Computed values

| crystal | space group | system | method | remark | result |
|---|---|---|---|---|---|
| hexagonal B4 Se1 Zr3 | P-6m2, no. 187 | - | r²SCAN | - | volume 12.5 Å³/atom |
| GaSbSe | P2/m | - | r²SCAN+rVV10 | - | volume 27.1 Å³/atom |
| SnGe4Te5 | Cm | - | r²SCAN+rVV10 | - | formation energy -0.08 eV/atom |
| monoclinic As4 Li2 Na3 Nb1 Ni1 Sr1 | Pm, no. 6 | - | r²SCAN+rVV10 | - | shear modulus 21 GPa; Young's modulus 49 GPa |
| orthorhombic Ir2 Sb4 Sn1 Te1 | Pnnm, no. 58 | temperature: 900, doping: 20 | a constant relaxation time in r²SCAN with spin-orbit coupling | - | Seebeck coefficient with 10²⁰ electrons per cm³ at 900 K from the bands alone -225 μV/K; Seebeck coefficient with 10²⁰ holes per cm³ at 900 K from the bands alone 86 μV/K |
| tetragonal O4 Pt2 Sr1 | P4₂/mmc, no. 131 | gap: HSE06, wavelength: 365, period: 100, width: 30, height: 150 | Meep, on r²SCAN | - | wire-grid extinction ratio at 365 nm 9.9 dB; wire-grid transmittance at 365 nm 72 % |
| cubic O3 U1 | Pm-3m, no. 221 | - | r²SCAN | - | shear modulus 66 GPa; Young's modulus 174 GPa |
| hexagonal Be2 Co1 | P-62m, no. 189 | - | r²SCAN | the magnetic order is undecided | net magnetic moment 0.36 μB/atom |
| monoclinic In1 Te4 Zr2 | P2/m, no. 10 | - | r²SCAN | - | coherence length without defects 726 nm; London penetration depth without defects in r2SCAN 92 nm; product of λ and the phonons' mean square energy in r2SCAN 60 meV²; logarithmic mean energy of the phonons that couple in r2SCAN 8.2 meV |
| rhombohedral Ca1 I3 Na1 | R3c, no. 161 | - | r²SCAN | - | bulk modulus 18 GPa |
| tetragonal K2 Se4 Sn1 Zn1 | I-42m, no. 121 | - | r²SCAN | - | formation energy -1.00 eV/atom |
| monoclinic Ge1 I5 La4 | C2/m, no. 12 | - | r²SCAN+rVV10 | - | bulk modulus 26 GPa |
| cubic Be1 O4 W1 | P-43m, no. 215 | temperature: 300, grain: 20 | r²SCAN+U | - | lattice thermal conductivity along c at 300 K by the Boltzmann equation in r2SCAN+U 26.93 W/(m K) |
| tetragonal Ge1 S4 Zn2 | I-4, no. 82 | - | an optimally tuned hybrid (PBE-based) | - | tuned share of exact exchange at short range 28.5 %; spread of the Wannier function that it's tuned on 2.04 Å² |
| CuAuAsP3 | P-1 | - | HSE | - | calculated least direct gap 0.91 eV |
| monoclinic B2 Ni1 Ta1 | C2/m, no. 12 | - | GGA-PBEsol | - | shear modulus 190 GPa; Young's modulus 469 GPa |
| rhombohedral Al1 In1 Sb2 | R3m, no. 160 | - | r²SCAN with spin-orbit coupling | - | split-off energy of the valence edge in r2SCAN 0.683 eV; spin splitting at the valence edge in r2SCAN 0.000 meV; linear coefficient of the valence edge's spin splitting in r2SCAN 0.01 eV Å; share of Rashba's pattern in the valence edge's spins in r2SCAN 0.00 %; spin splitting at the conduction edge in r2SCAN 0.000 meV |
| trigonal Cu2 Ga1 In1 O4 | P-3m1, no. 164 | temperature: 300 | Boltzmann equation in PET-MAD, on a structure that the potential relaxed and DFT didn't | - | mean lattice thermal conductivity at 300 K by the Boltzmann equation in a learned potential 12.14 W/(m K); lattice thermal conductivity in its best direction at 300 K by the Boltzmann equation in a learned potential 19.23 W/(m K); lattice thermal conductivity in its worst direction at 300 K by the Boltzmann equation in a learned potential 8.59 W/(m K); ratio of the best direction's lattice thermal conductivity to the worst's at 300 K by the Boltzmann equation in a learned potential 2.24; mean lattice thermal conductivity with one isotope of each element at 300 K by the Boltzmann equation in a learned potential 12.30 W/(m K); mean width of the phonons, as a share of their frequency, at 300 K by the Boltzmann equation in a learned potential 3.00 % |
| cubic Ga16 Ni7 Sc6 | Fm-3m, no. 225 | - | r²SCAN | - | bulk modulus 118 GPa |
| monoclinic Ag1 Ca2 Ni2 O12 V3 | P2₁/c, no. 14 | - | r²SCAN+U | - | formation energy -2.29 eV/atom |
| trigonal H1 La1 Sn1 Zn1 | P3m1, no. 156 | - | HSE | - | volume 19.8 Å³/atom |
| rhombohedral Ge2 S1 Se1 | R3m, no. 160 | - | HSE | - | volume 22.4 Å³/atom |
| tetragonal Se2 Si1 Y3 | I4/mmm, no. 139 | - | GGA-PBEsol | - | formation energy -1.57 eV/atom |
| PbSnTe2 | R-3m | - | derived from AMSET without the carriers' screening of phonons (r²SCAN's bands fitted to HSE06's, with spin-orbit coupling), and from the phonons' Boltzmann equation (r²SCAN+rVV10) | - | peak figure of merit with electrons at 900 K for the lattice scaled from 300 K 0.58 |